Simulation summary

compound	case	theory	remark	change in the electrostatic potential step (vacuum above minus below) [mV]	switchable 2D polarization (half the magnitude of the change in the vertical dipole per area) [pC/m]
a bilayer of boron phosphide on WSSe (Se-W-S from the bottom) sliding from AbA Bc to AbA Ca stacking	sites lettered from the bottom, anions in capitals, strained to a common lattice	LDA	not checked against measurements; only one of the two stackings is stable, so it can't switch	-11.1	0.049
bilayer of α-In2Se3-type Ga2Te3 (fourfold side down) sliding from AbBcA BcCaB to AbBcA CaAbC stacking	bottom-up stacking notation, uppercase anions	optB86b-vdW	not checked against measurements; rough, as the gap is nearly or fully closed; a layer's own planes slip at some shifts, so it may keep its form only by symmetry	53.5	0.237